Computed values

* Cd3SSeTe(100) (Imm2, orthorhombic), 6.6 Å film: HSE06@PBE calculated minimum direct energy gap 1.899 eV
* InTe, neutral indium vacancy (V_In) in a sheet, 36-atom cell, Te-rich: MACE-MPA-0 (machine-learned potential) defect formation enthalpy ΔHf 0.98 eV